[GGA-PBEsol] Ga27BiAs26 [F-43m]: total magnetic moment per atom = 0.0 μB/atom
[r²SCAN] ScZrAu2 [Pm]: total magnetic moment per atom = 0.0 μB/atom
[HSE] Na7LiLu8S16 [R-3m]: total magnetic moment per atom = 0.0 μB/atom
[r2SCAN+rVV10] LuGaCl [P-3m1]: total magnetic moment per atom = 0.0 μB/atom
[r2SCAN+rVV10] LiRhAl2 [Fm-3m]: total magnetic moment per atom = 0.0 μB/atom
[r²SCAN] LaMg2Ge2 [P4/mmm]: total magnetic moment per atom = 0.0 μB/atom
[r²SCAN] ScAu [Pm-3m]: total magnetic moment per atom = 0.0 μB/atom
[r2SCAN+rVV10] Sr2CuO2Br [R-3m]: total magnetic moment per atom = 0.0 μB/atom
[r2SCAN+rVV10] YGaI [P-3m1]: total magnetic moment per atom = 0.0 μB/atom
[r2SCAN+rVV10] BaAlGeH [P3m1]: total magnetic moment per atom = 0.0 μB/atom
[r²SCAN] Zn16OS15 [I-43m]: total magnetic moment per atom = 0.0 μB/atom